First-principles data

* GeV<sub>5</sub> (100) surface (space group Cmmm), thickness t = 6.2 Å: HSE06 hybrid DFT (remark: doubtful: it includes the strain energy of another functional's geometry) surface energy γ 2.77 J/m²
* D03 Mg<sub>3</sub>Tb (110) surface, thickness t = 5.1 Å: PBEsol+SOC surface energy γ 0.87 J/m²
* Ag1 As1 Ba1 Te3 (110) (space group P21/m, monoclinic), 7.8 Å thick film: PET-OMAD-S (machine-learned potential) surface energy γ 0.31 J/m²
* Al<sub>5</sub>Ni<sub>2</sub>RuTi<sub>2</sub> (101) surface (space group P4/mmm), thickness t = 8.6 Å: DFT (PBEsol) surface energy γ 2.42 J/m²
* PdPtZr<sub>6</sub> (100) surface (space group I4/mmm), thickness t = 7.0 Å: r2SCAN+D3(BJ)-ATM (remark: doubtful: it includes the strain energy of another functional's geometry) surface energy γ 1.92 J/m²
* Ca4Pt2Pd (space group R-3m), (0001) surface, 7.9 Å film: sX-LDA (remark: doubtful: it includes the strain energy of another functional's geometry) surface energy γ 0.62 J/m²
* CoRh<sub>4</sub> (110) surface (space group I4/m), thickness t = 4.2 Å: vdW-DF-C09 (remark: doubtful: it includes the strain energy of another functional's geometry) surface energy γ 3.33 J/m²
* FeSb<sub>2</sub> (010) surface (space group Pnnm), thickness t = 9.6 Å: PET-OMat-S (machine-learned potential) surface energy γ 0.87 J/m²